First-principles data

According to GGA-PBE, the (100) face of β-InGaO3 (thickness t = 19.0 Å) has an EA of 4.81 eV.

According to GGA-PBEsol, Hf(Nb) in TaNbC2 (P4/mmm) (1 out of 8) has a mean density of states in a window of roughly ±0.4 eV centred on EF of 0.336 states/eV per atom.

According to PET-OMat-S (machine-learned potential), the (11-20) face of AgBiAsI (P3m1) (thickness t = 8.5 Å) has a surface energy per unit area of 0.21 J m-2.

At the PBE+D3 level, an isolated sheet of P-gold monobromide (thickness 1 layer) shows an ionization potential of 5.06 eV.